Task: estimate the DFT (r2SCAN) result for the potassium lanthanum vanadium oxide KLaVO4 (space group #129).
Answer: site magnetic moment (max.) 0.67 μB, magnetic polarization J 0.00 T and energy of the lowest non-ferromagnetic order relative to the ferromagnetic state -71 meV per magnetic atom

Q: What does DFT (r2SCAN) give for Nb4Sr3O12F2 (space group #15)?
A: The calculated lowest direct bandgap is 4.26 eV.